monoclinic HfO2 [P21/c], In on Hf's site next to Zr on Hf's site, charge +1, spin 1, about C1 symmetry, nucleus: In with 6 O at 2.08 to 2.33 Å, part of the defect, 2.2 Å from the atom with the most spin by DD-PBE0 on HSE06 geometries (remark: the isotropic part lacks core polarization) => ¹¹⁵In isotropic hyperfine constant -104 MHz, anisotropic ¹¹⁵In hyperfine interaction constant b (A∥ = a + 2b) 1.62 MHz
zinc blende InP [#216], oxygen on the phosphorus site next to sulfur on the phosphorus site (OP–SP), charge +1, spin 1/2, about Cs symmetry, nucleus: In with 1 O at 2.31 Å, 2 P at 2.58 Å and 1 S at 2.72 Å, with the most spin by HSE06 hybrid DFT (remark: this charge is never the stable one; the isotropic part lacks core polarization) => ¹¹⁵In isotropic hyperfine constant 2183 MHz, anisotropic ¹¹⁵In hyperfine interaction constant b (A∥ = a + 2b) 29.2 MHz
cubic In2O3, molybdenum on the indium site (MoIn), charge +1, spin 1, on the In site with 6 O at a mean 2.19 Å, about C2 symmetry, nucleus: In with 6 O at 2.12 to 2.30 Å, 3.39 Å from the atom with the most spin, mean of 2 alike by PBEsol on HSE06 geometries (remark: the isotropic part lacks core polarization) => ¹¹⁵In isotropic hyperfine constant 85.7 MHz, anisotropic ¹¹⁵In hyperfine interaction constant b (A∥ = a + 2b) 1.08 MHz
InGaZnO4 [P2/m], Au on Ga's site, Ga and Zn ordered in rows, charge -1, spin 1/2, about Cs symmetry, nucleus: In with 6 O at 2.15 to 2.22 Å, 3.64 Å from the atom with the most spin, mean of 2 alike by DD-PBE0 on HSE06 geometries (remark: the isotropic part lacks core polarization) => ¹¹⁵In isotropic hyperfine constant -4.11 MHz, anisotropic ¹¹⁵In hyperfine interaction constant b (A∥ = a + 2b) 0.59 MHz